Crystal; Symmetry; Method; Remark; Result
Ba₂NF; R3̄m, #166; r2SCAN; without LO-TO splitting; highest optical phonon frequency at Γ 391 1/cm
Ba₃Sc₄O₉; R3̄, #148; MACE-MPA-0 (machine-learned potential); -; V/N 14.9 Å3/atom